DFT results

GGA-PBEsol predicts that the band of the skeletal bend at Mo bonded to Cl and four O (mixed with the skeletal bend at Hf bonded to seven O; one mode per cell) at the reacting site before the step O-H* + O-MoO2Cl* → (O)2MoO2* + HCl (earlier: MoO2Cl2 binds at O-H and loses Cl as HCl) on hydroxylated monoclinic HfO2(-111), with 2.3 terminal OH and 2.3 bridging OH per nm² (1.3 nm² cell) (remark: not checked against measurements; other bonds also changed, which the equation doesn't show; less sure, as it couples to atoms that were held) has a per-cell infrared absorption intensity for light polarized normal to the surface of 0.3 km/mol. GGA-PBEsol predicts that the band of the rock of CH3 bonded to Al (mixed with the antisymmetric Al-O stretch of O bonded to three Al; bend of OH bonded to two Al; the highest in wavenumber of 3 such; one mode per cell) at the reacting site after the step O-SiMe3* + Al2Me6 → O-Al2Me5* + SiMe4 (earlier: SiMe3(NMe2) binds at O-H and loses NMe2 as HNMe2) on hydroxylated α-Al$_{2}$O$_{3}$(0001) slab bearing 15.3 bridging OH per square nanometer of surface (supercell cross-section 1.4 nm²) (remark: not checked against measurements; the product may have lower forms) has a per-cell infrared absorption intensity for light polarized normal to the surface of 89 km/mol. rev-vdW-DF2 predicts that the band of the Mo-O stretch of O bonded to Mo (one mode per cell) at the reacting site after the step MoO2Cl2 → MoO2Cl* + Cl* on clean monoclinic WO$_{3}$(001) surface (supercell cross-section 1.1 nm²) (remark: not checked against measurements; the product may have lower forms) has a per-cell infrared absorption intensity for light polarized normal to the surface of 2.4 km/mol. GGA-PBEsol predicts that the band of the antisymmetric Si-N stretch of NH bonded to two Si (mixed with the Si-N stretch of NH2 bonded to Si; 3 modes per cell) on amorphous Si2N2O with 1.7 NH2, 3.4 OH and 3.4 NH per nm² (1.2 nm² cell) (remark: not checked against measurements; one small patch, and a learned potential made the glass; rough, from few k-points) has a per-cell infrared absorption intensity summed over x and y in the surface plane of 120 km/mol. r2SCAN+rVV10 predicts that the band of the antisymmetric Ru-O stretch of O bonded to two Ru (one mode per cell) at the reacting site after the step RuO4 → RuO3* + O* on clean (0001) surface of ruthenium (supercell cross-section 1.0 nm²) (remark: not checked against measurements; the product may have lower forms) has a per-cell infrared absorption intensity for light polarized normal to the surface of 1.2 km/mol. GGA-PBEsol predicts that the band of the antisymmetric Mo-O stretch of O bonded to Cu and Mo (one mode per cell) at the reacting site after the step MoO2Cl2 → MoO2Cl* + Cl* on clean (111) surface of copper (supercell cross-section 0.9 nm²) (remark: not checked against measurements; the product may have lower forms) has a per-cell infrared absorption intensity for light polarized normal to the surface of 0.0 km/mol. GGA-PBEsol predicts that the band of the Hf-O stretch of OH bonded to Hf (mixed with the bend of OH bonded to Hf; the 2nd highest in wavenumber of 3 such; one mode per cell) at the reacting site before the step Hf-O-H* + SiH(NMe2)3 → Hf-O-SiH(NMe2)2* + HNMe2 (earlier: HfCl4 binds at O-H and loses Cl as HCl, then H2O replaces the grafted group's Cl with OH, releasing HCl (three times)) on low-cristobalite SiO$_{2}$(101) (single-silanol coverage: 4.9 nm⁻²) (supercell cross-section 1.6 nm²) (remark: not checked against measurements; less sure, as it couples to atoms that were held; rough, from few k-points) has a per-cell infrared absorption intensity summed over x and y in the surface plane of 52 km/mol. GGA-PBEsol predicts that the band of the symmetric N-H stretch of NH2 bonded to Hf (2 modes per cell) at the reacting site after the step N-H* + N-Hf(NH2)3* → (N)2Hf(NH2)2* + NH3 (earlier: HfCl4 binds at N-H and loses Cl as HCl, then NH3 replaces the grafted group's Cl with NH2, releasing HCl (three times)) on NH$_{2}$/H-terminated AlN(10$\bar{1}$0) (one NH$_{2}$ on each surface Al, one H on each surface N) (supercell cross-section 0.9 nm²) (remark: not checked against measurements; the product may have lower forms) has a per-cell infrared absorption intensity for light polarized normal to the surface of 0.0 km/mol. GGA-PBEsol predicts that the band of the C-H stretch of CH bonded to two C, Mo and Pt (mixed with the C-H stretch of CH bonded to two C and three Mo; one mode per cell) at the reacting site after the step Pt(MeCp)Me3 → Pt(MeCp)Me2* + Me* on clean (110) surface of molybdenum (supercell cross-section 1.1 nm²) (remark: not checked against measurements; other bonds also changed, which the equation doesn't show; the product may have lower forms) has a per-cell infrared absorption intensity for light polarized normal to the surface of 1.0 km/mol. r2SCAN+rVV10 predicts that the band of the Si-Si stretch of Si bonded to three C and Si (mixed with the motion of the slab's own bonds; one mode per cell) at the reacting site after the step Si-H* + SiMe3(NMe2) → Si-SiMe3* + HNMe2 on H-passivated Si(111) surface with one H bonded to each top-layer Si (supercell cross-section 1.2 nm²) (remark: not checked against measurements; the product may have lower forms; less sure, as it couples to atoms that were held) has a per-cell infrared absorption intensity for light polarized normal to the surface of 0.5 km/mol. rev-vdW-DF2 predicts that the band of the skeletal bend at N bonded to two C, Hf and Ir (mixed with the Hf-N stretch of N bonded to two C, Hf and Ir; the higher in wavenumber of 2 such; one mode per cell) at the reacting site after the step Hf(NMe2)4 → Hf(NMe2)3* + NMe2* on clean (111) surface of iridium (supercell cross-section 1.0 nm²) (remark: not checked against measurements; the product may have lower forms) has a per-cell infrared absorption intensity for light polarized normal to the surface of 0.1 km/mol. GGA-PBEsol gives the band of the S-H stretch of weakly hydrogen-bonded SH2 bonded to Zn (the highest in wavenumber of 3 such; one mode per cell) at the reacting site before the step S-H* + SiMe3(NMe2) → S-SiMe3* + HNMe2 on zinc-blende ZnS(110) with 1 ML of H$_{2}$S (one per surface Zn), one-third dissociated into SH and H (supercell cross-section 1.2 nm²) (remark: not checked against measurements) a per-cell infrared absorption intensity for light polarized normal to the surface of 12 km/mol. r2SCAN+rVV10 gives the band of the Ti-O stretch of O bonded to Mo and Ti (the lower in wavenumber of 2 such; one mode per cell) at the reacting site after the step MoO2Cl2 → MoO2Cl* + Cl* on bare TiN(100) (1.2 nm² cell) (remark: not checked against measurements; the product may have lower forms) a per-cell infrared absorption intensity for light polarized normal to the surface of 4.3 km/mol. rev-vdW-DF2 predicts that the band of the rock of CH3 bonded to N (the 2nd highest in wavenumber of 3 such; one mode per cell) at the reacting site after the step SiMe3(NMe2) → SiMe3* + NMe2* on bare Rh(111) (1.0 nm² cell) (remark: not checked against measurements; the product may have lower forms) has a per-cell infrared absorption intensity for light polarized normal to the surface of 0.0 km/mol. GGA-PBEsol predicts that the band of the bend of OH bonded to Ga and In (mixed with the W-F stretch of F bonded to W; the 4th highest in wavenumber of 4 such; one mode per cell) at the reacting site after the step O-H* + O-WF5* → (O)2WF4* + HF (earlier: WF6 binds at O-H and loses F as HF) on InGaZnO$_{4}$ (amorphous, surface OH: 6.9 nm⁻²) (supercell cross-section 1.2 nm²) (remark: not checked against measurements; one small patch, and a learned potential made the glass; the product may have lower forms) has a per-cell infrared absorption intensity for light polarized normal to the surface of 5.1 km/mol. GGA-PBEsol gives the band of the bend of CH bonded to two C (the 7th highest in wavenumber of 9 such; one mode per cell) at the reacting site after the step N-H* + SiPh(OMe)3 → N-SiPh(OMe)2* + MeOH on β-Si$_{3}$N$_{4}$(0001) with surface densities of 6.0 nm⁻² for NH$_{2}$ and 6.0 nm⁻² for NH (supercell cross-section 1.5 nm²) (remark: not checked against measurements; the product may have lower forms; rough, from few k-points) a per-cell infrared absorption intensity summed over x and y in the surface plane of 3.1 km/mol. rev-vdW-DF2 predicts that the band of the bend of SiH bonded to two Ge and Si (4 modes per cell) at the reacting site before the step Si-H* + Hf(NMe2)4 → Si-Hf(NMe2)3* + HNMe2 on Si0.5Ge0.5(100)-(2×1), with one H on each dimer atom (1.2 nm² cell) (remark: not checked against measurements; one random arrangement of the alloy) has a per-cell infrared absorption intensity for light polarized normal to the surface of 0.5 km/mol. GGA-PBEsol predicts that the band of the Ti-O stretch of O bonded to Hf and two Ti (mixed with the symmetric Hf-O stretch of O bonded to Hf and two Ti; one mode per cell) at the reacting site after the step HfCl4 → HfCl3* + Cl* on clean anatase TiO$_{2}$(101) (supercell cross-section 1.2 nm²) (remark: not checked against measurements; the product may have lower forms; rough, from few k-points) has a per-cell infrared absorption intensity summed over x and y in the surface plane of 64 km/mol. GGA-PBEsol gives the band of the rock of CH3 bonded to N (the lower in wavenumber of 2 such; 3 modes per cell) at the reacting site after the step SiMe3(NMe2) → SiMe3* + NMe2* on bare (110) surface of InP (supercell cross-section 1.5 nm²) (remark: not checked against measurements; the product may have lower forms) a per-cell infrared absorption intensity for light polarized normal to the surface of 0.9 km/mol. GGA-PBEsol gives the band of the symmetric W-O stretch of O bonded to Mo and two W (mixed with the Mo-O stretch of O bonded to Mo and two W; one mode per cell) at the reacting site after the step MoO2Cl2 → MoO2Cl* + Cl* on clean (110) surface of tungsten (supercell cross-section 1.1 nm²) (remark: not checked against measurements; the product may have lower forms) a per-cell infrared absorption intensity for light polarized normal to the surface of 1.1 km/mol.